Within PBEsol+DMFT, Mn2Pt3Ni2 (R3m) is found to have a theoretical band gap of 0.00 eV.
titanite-type CaGe2O5 (C2/c, No. 15) (biaxially strained by +2.4% in the (100) plane, cell otherwise fixed) was studied in r2SCAN (remark: doubtful), where its orientationally averaged effective hole mass (harmonic average) equals 2.933 m_0.
Within PBEsol, Co5WSi4 (P4/mmm, No. 123) is found to have a K0 of 245 GPa.
Ga2SeS (R3m) (+2% biaxial strain in the (0001) plane, other dimensions held) was studied in r2SCAN+D3(BJ), where its orientationally averaged effective hole mass (harmonic average) equals 0.405 m_0, its E(ε) − E(0) equals 7.441 meV per atom and its avg. in-plane stress (+ = tension) equals 2.631 GPa.
NiCuAg (Imma) (at 4.5 GPa) was studied in HSE06, where its theoretical band gap equals 0.00 eV.
TiFeCoIn (F-43m, No. 216) (in the TiFeCoAl lattice) was studied in PBEsol, where its C44 equals 150.1 GPa, its maximum atom-resolved spin moment equals 0.000 Bohr magnetons, its ν (Hill average) equals 0.314, its longitudinal sound velocity vl (polycrystalline) equals 7.125 km/s, its polycrystalline transverse sound velocity equals 3.708 km/s and its elastic-constant Debye temperature TD equals 542.7 K.
Within HSE06, TlNbF8 (Amm2, No. 38) (in the ScNbF8 lattice) is found to have a theoretical band gap of 4.20 eV.
Ti2W7 (P-3m1, No. 164) (+2.4% strain applied along the [1-100] axis) was studied in r2SCAN, where its near-Fermi-level density of states (DOS, window half-width ≈ 0.2 eV) equals 0.676 states/eV per atom, its E(ε) − E(0) equals 5.394 meV per atom and its uniaxial stress (+ tensile, − compressive) equals 4.785 GPa.
YAsSb (P4/nmm, No. 129) was studied in PBEsol+D3(BJ), where its theoretical band gap equals 0.00 eV.
Within r2SCAN, MnIn2SnO6 (R3) (+3% biaxial strain in the (10-10) plane) is found to have a unit cell dimension c of 14.92 angstrom, a volumetric mass density of 6.462 g/cm3, a mean nearest-neighbour (NN) spacing of 2.100 angstrom, a minimum first-shell coordination distance d_min of Mn of 2.107 angstrom, a longest center-to-vertex distance in the Mn coordination polyhedron of 2.438 angstrom and an out-of-plane strain ε⊥ for the (10-10) orientation of -2.606 %.
Within MS-B86bl, HfTaW2Ge2 (P4mm, No. 99) (in the HfTaV2Ge2 lattice) is found to have a near-Fermi-level density of states (DOS, window half-width ≈ 0.2 eV) of 0.489 states/eV per atom.
Within HSE06+D3(BJ), Hf3TaS2Te5Se (Pm, No. 6) ((010) biaxial strain, ε = +1.5%) is found to have a theoretical band gap of 0.00 eV.